First-principles data

[rev-vdW-DF2//r²SCAN+rVV10] bare W(110) surface, reaction HfCp(NMe2)3 → C11H22HfN3* + H* (by C-H scission; HfCp(NMe2)3 = (cyclopentadienyl)tris(dimethylamido)hafnium) at a full inhibitor layer of benzenethiol (bound by PhSH → C6H5S* + ½ H2; 2.0 per nm²), less one molecule per cell,, 1.48 nm² cell (remark: not checked against measurements): transition-state energy relative to the separated reactants = -1.49 eV, barrier height measured from the adsorbed state = 0.51 eV, shift of the transition-state energy by the inhibitor, inhibited less uninhibited surface, each at its best site = 1.18 eV, final-state energy with products adsorbed, relative to reactants at infinite separation = -2.65 eV
[rev-vdW-DF2//r²SCAN+rVV10] Ru(0001) with O adatoms occupying 25% of the hcp hollow sites in a (2×2) array, reaction [C6H6N]* + MoCl5 → Cl* + [C6H6N]MoCl4* at a full inhibitor layer of aniline (bound by aniline → C6H6N* + ½ H2; 4.0 per nm²), 1.76 nm² cell (remark: not checked against measurements; an unconfirmed saddle): transition-state energy relative to the separated reactants = 1.07 eV
[r²SCAN+rVV10] hydroxylated monoclinic HfO2(-111) surface with 2.3 terminal and 2.3 bridging OH groups per nm², reaction Ru(tmm)(CO)3 → RuC7H6O3* (in which the surface's O-H bond parts; Ru(tmm)(CO)3 = tricarbonyl(trimethylenemethane)ruthenium) at a full inhibitor layer of (dimethylamino)trimethylsilane (bound by SiMe3(NMe2) + H* → SiC3H9* + C2H7N; 3.1 per nm²), less one molecule per cell,, 1.31 nm² cell (remark: not checked against measurements; the reference layer relaxed to a lower form): transition-state energy relative to the separated reactants = 0.21 eV, barrier height measured from the adsorbed state = 0.87 eV, shift of the transition-state energy by the inhibitor, inhibited less uninhibited surface, each at its best site = 0.50 eV, final-state energy with products adsorbed, relative to reactants at infinite separation = -0.67 eV
[optB88-vdW//r²SCAN+rVV10] bare Cu(111), reaction SiH2(NEt2)2 → C8H21N2Si* + H* (by C-H scission; SiH2(NEt2)2 = bis(diethylamino)silane) at a full inhibitor layer of butanethiol (bound by BuSH → C4H9S* + ½ H2; 6.1 per nm²), 1.48 nm² cell (remark: not checked against measurements; a surface atom is drawn up, over an unknown barrier; from a constrained structure, not a true saddle): transition-state energy relative to the separated reactants = 2.59 eV, barrier height measured from the adsorbed state = 3.30 eV, shift of the transition-state energy by the inhibitor, inhibited less uninhibited surface, each at its best site = 2.75 eV
[rev-vdW-DF2//r²SCAN+rVV10] wurtzite CoO(0001) with 5.7 bridging OH per nm² (a model of cobalt's native oxide), reaction Mo(C6H6)2 → Mo(C6H6)* + C6H6, 1.40 nm² cell (remark: r2SCAN+rVV10 missed its lab check on barriers; a lower path may exist; a structure isn't fully relaxed; this method nearly closes the oxide's gap): transition-state energy relative to the separated reactants = 0.19 eV
[optB88-vdW//r²SCAN+rVV10] amorphous SiO2 with 4.1 OH per nm², reaction O-H* + Ru(tmm)(CO)3 → O-Ru(CO)3(tmm·H)* (Ru(tmm)(CO)3 = tricarbonyl(trimethylenemethane)ruthenium) at a full inhibitor layer of (dimethylamino)dimethyl(octyl)silane (bound by SiMe2(nOct)(NMe2) + H* → SiC10H23* + C2H7N; 2.8 per nm²), 1.45 nm² cell (remark: not checked against measurements; from a constrained structure, not a true saddle; one patch of a glass that a learned potential made; the slab has a lower form): transition-state energy relative to the separated reactants = 3.30 eV, barrier height measured from the adsorbed state = 4.35 eV, shift of the transition-state energy by the inhibitor, inhibited less uninhibited surface, each at its best site = 3.40 eV
[r²SCAN+rVV10] pristine TiN(100), reaction [C4H7O2]* + MoO2Cl2 → Cl* + [C4H7O2]MoO2Cl* at a full inhibitor layer of butanoic acid (bound by nPrCOOH → C4H7O2* + ½ H2; 5.6 per nm²), 1.78 nm² cell (remark: not checked against measurements; from a constrained structure, not a true saddle; the constraint may raise the top): transition-state energy relative to the separated reactants = 0.97 eV
[rev-vdW-DF2//r²SCAN+rVV10] bare Mo(110) surface, reaction MoO2Cl2 → MoO2Cl* + Cl* at a full inhibitor layer of benzenethiol (bound by PhSH → C6H5S* + ½ H2; 2.0 per nm²), 1.54 nm² cell (remark: not checked against measurements; the inhibitors move aside, over an unknown barrier): transition-state energy relative to the separated reactants = -1.58 eV, barrier height measured from the adsorbed state = 0.39 eV, final-state energy with products adsorbed, relative to reactants at infinite separation = -2.82 eV
[HSE06-D3(BJ)//r²SCAN+rVV10] amorphous MoO3 with 4.1 OH per nm² (a model of molybdenum's native oxide), carrying the product of O-H* + MoOF4 → O-MoOF3* + HF, reaction MoOF3* + H2 → MoHOF2* + HF, 1.46 nm² cell (remark: not checked against measurements; from a constrained structure, not a true saddle; one patch of a glass that a learned potential made; the precursor's own reaction is doubtful): transition-state energy relative to the separated reactants = 1.48 eV
[HSE06-D3(BJ)//r²SCAN+rVV10] hydroxylated monoclinic ZrO2(-111), with 4.5 bridging OH per nm², reaction [C6H5N]H* + Zr(NMe2)4 → [C6H5N]Zr(NMe2)3* + HNMe2 (Zr(NMe2)4 = tetrakis(dimethylamido)zirconium) at a full inhibitor layer of aniline (bound by aniline + OH* → C6H6N* + H2O; 2.3 per nm²), less one molecule per cell,, 1.33 nm² cell (remark: not checked against measurements): transition-state energy relative to the separated reactants = -1.07 eV, barrier height measured from the adsorbed state = 1.24 eV, final-state energy with products adsorbed, relative to reactants at infinite separation = -2.21 eV, reaction energy from the separated reactants to the separated products = -2.80 eV
[r²SCAN+rVV10] amorphous WO3 surface bearing 4.1 OH groups per square nanometer, a model of the native oxide on W metal, reaction O-H* + MoCl5 → O-MoCl4* + HCl at a full inhibitor layer of acetic acid (bound by AcOH + OH* → C2H3O2* + H2O; 3.4 per nm²), 1.46 nm² cell (remark: not checked against measurements; an unconfirmed saddle; may be too low, as electrons probably enter the slab's coarsely sampled conduction band; one patch of a glass that a learned potential made): transition-state energy relative to the separated reactants = 0.63 eV, barrier height measured from the adsorbed state = 1.76 eV, shift of the transition-state energy by the inhibitor, inhibited less uninhibited surface, each at its best site = 0.83 eV
[r²SCAN+rVV10] hydroxylated w-ZnO(0001) with 5.6 bridging OH nm⁻², reaction MoCl5 → MoCl4* + Cl* at a full inhibitor layer of aniline (bound by aniline + OH* → C6H6N* + H2O; 4.9 per nm²), less one molecule per cell,, 1.44 nm² cell (remark: not checked against measurements; the inhibitors move aside, over an unknown barrier; the polar slab has an unscreened field; the top may be a constrained point on the way into the layer; the top of the way in, as none of the reaction's own was located): transition-state energy relative to the separated reactants = -0.76 eV, shift of the transition-state energy by the inhibitor, inhibited less uninhibited surface, each at its best site = 3.52 eV
[r²SCAN+rVV10] hydroxylated hexagonal La2O3(0001), with 10.0 OH per nm², reaction Ru(tmm)(CO)3 → RuC7H6O3* (in which the surface's O-H bond parts; Ru(tmm)(CO)3 = tricarbonyl(trimethylenemethane)ruthenium) at a full inhibitor layer of aniline (bound by aniline + OH* → C6H6N* + H2O; 3.3 per nm²), 1.20 nm² cell (remark: not checked against measurements; the inhibitors move aside, over an unknown barrier; the slab has a lower form; the surface has many forms, and lower ones may exist): transition-state energy relative to the separated reactants = 1.13 eV, barrier height measured from the adsorbed state = 1.83 eV, shift of the transition-state energy by the inhibitor, inhibited less uninhibited surface, each at its best site = 1.32 eV
[ωB97M-V//r²SCAN+rVV10] a-Al2O3 (7.2 OH/nm²), reaction O-H* + SiHCl3 → O-SiCl3* + H2, 1.11 nm² cell (remark: r2SCAN+rVV10 missed its lab check on barriers; a higher saddle may lie on the way; one patch of a glass that a learned potential made; other bonds change too; the slab has a lower form): transition-state energy relative to the separated reactants = -0.19 eV
[r²SCAN+rVV10] Si0.5Ge0.5(100) whose mixed Si-Ge dimers bear OH on Si and H on Ge, on alternating sides of the row, reaction O-H* + MoOCl4 → O-MoOCl3* + HCl, 1.22 nm² cell (remark: this method missed its lab check on barriers; one random arrangement of the alloy): transition-state energy relative to the separated reactants = -1.03 eV
[r²SCAN+rVV10] model Ru native oxide: disordered RuO2 overlayer on Ru(0001), 3.8 OH per nm², reaction O-H* + Ru(EtCp)2 → O-Ru(EtCp)* + EtCpH (Ru(EtCp)2 = bis(ethylcyclopentadienyl)ruthenium) at a full inhibitor layer of bis(dimethylamino)dimethylsilane (bound by SiMe2(NMe2)2 + H* → SiC4H12N* + C2H7N; 1.9 per nm²), 1.57 nm² cell (remark: not checked against measurements; a spectator ligand has slipped on or left its metal; one patch of a glass that a learned potential made): transition-state energy relative to the separated reactants = 1.86 eV, barrier height measured from the adsorbed state = 2.69 eV, shift of the transition-state energy by the inhibitor, inhibited less uninhibited surface, each at its best site = 1.58 eV, final-state energy with products adsorbed, relative to reactants at infinite separation = 1.79 eV